Simulation summary

Cu₂HgCl₃I (P1, triclinic) was studied in GFN1-xTB (tight binding) (remark: doubtful), where its hole mass (harmonic mean over directions) equals 4.801 m_e.

Within HSE06, Na₂NiPd₂Se₄ (Fmmm, orthorhombic) is found to have a hole mass (harmonic mean over directions) of 0.895 m_e and an energy of mixing from Na2Pd3Se4 and Na2Ni3Se4 in the Fmmm structure of -1.030 meV/atom.

KNaCu₂Br₄ (I222, orthorhombic) was studied in PBEsol, where its hole mass (harmonic mean over directions) equals 1.092 m_e, its shear modulus (Hill average) equals 4.21 GPa, its Young's modulus (Hill average) equals 11.27 GPa, its Poisson's ratio (Hill average) equals 0.338 and its longitudinal speed of sound in a polycrystal equals 2.152 km/s.

MgAsSe3 (R-3) was studied in r2SCAN+rVV10, where its hole mass (harmonic mean over directions) equals 0.895 m_e.

Within PBEsol, CdMg₂S₂Se (R3m, rhombohedral) is found to have a hole mass (harmonic mean over directions) of 0.413 m_e, a shear modulus (Hill average) of 16.45 GPa, a Young's modulus (Hill average) of 44.84 GPa, an elastic constant C11 of 78.97 GPa and an elastic constant C12 of 45.97 GPa.

Within PBEsol, Rb2MgICl3 (Immm) is found to have a hole mass (harmonic mean over directions) of 1.232 m_e and a highest zone-centre vibration of the computed cell of 264.4 cm⁻¹.

MgZnCd₂Te₄ (Pm, monoclinic) was studied in r²SCAN, where its hole mass (harmonic mean over directions) equals 0.337 m_e, its highest zone-centre vibration of the computed cell equals 257.4 cm⁻¹ and its energy of mixing from MgCdTe2 and ZnCdTe2 in the Pmc21 structure equals 5.288 meV/atom.

Cs₂NaInBr₄ (P2/m, monoclinic) was studied in r²SCAN, where its hole mass (harmonic mean over directions) equals 1.140 m_e.

Within HLE17, ordered Sn₀.₂Si₀.₈C (I4̄, tetragonal) is found to have a hole mass (harmonic mean over directions) of 0.506 m_e.

LiNa3I4 (I-42m) was studied in r2SCAN+rVV10, where its hole mass (harmonic mean over directions) equals 1.220 m_e.

Na₂LiVS₂Se₂ (P2, monoclinic) was studied in vdW-DF2 (remark: doubtful), where its hole mass (harmonic mean over directions) equals 2.826 m_e.

Within LDA, LiRhSe2 (R-3m) is found to have a hole mass (harmonic mean over directions) of 1.686 m_e.

BeCd₃Se₄ (I4̄2m, tetragonal) was studied in PBEsol+D3(BJ), where its hole mass (harmonic mean over directions) equals 0.238 m_e.

Within r²SCAN, ordered Y₂S₂.₅Te₀.₅ (C2/m, monoclinic) is found to have a hole mass (harmonic mean over directions) of 0.614 m_e.

Within r²SCAN, BeAl₂SiAs₄ (I4̄2m, tetragonal) is found to have a hole mass (harmonic mean over directions) of 0.269 m_e.

Hf₂TeSeS₈ (P1̄, triclinic) was studied in r2SCAN+D3(BJ), where its hole mass (harmonic mean over directions) equals 0.326 m_e and its highest zone-centre vibration of the computed cell equals 333.6 cm⁻¹.